DFT results

Q: What does rev-vdW-DF2 give for TaMo3S8 (Imm2, no. 44) (at 3 GPa)?
A: The calculated bandgap is 0.00 eV.

Task: estimate the GLLB-SC result for Ba2BiTaO6 (R-3) (+3.6% shear strain between [1-100] and [0001]) (remark: doubtful).
Answer: reciprocal of the direction-averaged inverse hole effective mass 0.467 m₀

Task: estimate the MEAM (force field) result for Fe2Pt7 (P-31m, no. 162) (+0.5% uniaxial strain along [0001]).
Answer: elastic strain energy 0.273 meV per atom and longitudinal stress in uniaxial tension (+) or compression (−) 1.208 GPa

Task: estimate the revTPSS result for La2Hf2O5Se2 (I4/mmm, no. 139) (-0.75% biaxial strain in the (001) plane).
Answer: calculated bandgap 1.82 eV